Simulation summary

We ran r2SCAN on HSE06 geometries on a defect pair of substitutional Al on the La site and substitutional Al on the La site in A-type La2O3 (charge +1, spin 1/2, about C1 symmetry, nucleus: La with 7 O at 2.35 to 2.88 Å, 2.75 Å from the atom with the most spin, mean of 2 alike) (remark: the isotropic part lacks core polarization) and found that its isotropic HFCC for lanthanum-139 is -16.6 MHz and its axial component T of the ¹³⁹La A-tensor (A∥ = a_iso + 2T) is -0.98 MHz.